Calculated properties

r²SCAN on rescaled PBEsol geometries gives cleavage fracture on (001) planes in FePt [No. 123] (L10-ordered, one face Fe-terminated and the other Pt-terminated, cut across a 1.86 Å interplanar gap) (remark: not checked against measurements) a Griffith work of fracture after relaxation in a 1×1 in-plane cell (both fracture surfaces together) of 4.73 J m-2, an unrelaxed cleavage energy (total for both faces) of 4.82 J m-2 and a maximum traction under rigid separation (estimated at the PBEsol peak-traction opening) of 32.6 GPa.
RPBE on rescaled r²SCAN geometries predicts that (0001) cleavage through a layer of substitutional Al on Ru sites in Ru [No. 194] (5.26 Al atoms/nm² (1 per 3 primitive surface cells), charge-neutral supercell, cleaved between atomic layers 2.13 Å apart) (remark: not checked against measurements) has an ideal work of separation to form two relaxed surfaces of 4.09 J m-2.
RPBE on rescaled r²SCAN geometries gives cleavage fracture on (10-10) planes in Pd2Al3 [No. 164] (Ni2Al3-type (D5₁₃), separation across a 1.22 Å interlayer gap, leaving Al outermost on one half and Pd plus Al outermost on the other) (remark: not checked against measurements) a Griffith work of fracture after relaxation in a 1×1 in-plane cell (both fracture surfaces together) of 2.51 J m-2, an unrelaxed cleavage energy (total for both faces) of 2.74 J m-2 and an ideal cleavage strength (rigid separation, estimated at the opening where the r2SCAN stress peaks) of 17.1 GPa.
HSE06 on r²SCAN geometries predicts that cleavage fracture on (110) planes in SrO [No. 225] (cleavage across an interplanar gap of 1.82 Å, exposing Sr and O atoms on each side) (remark: not checked against measurements) has a Griffith work of fracture after relaxation in a 1×1 in-plane cell (both fracture surfaces together) of 2.51 J m-2.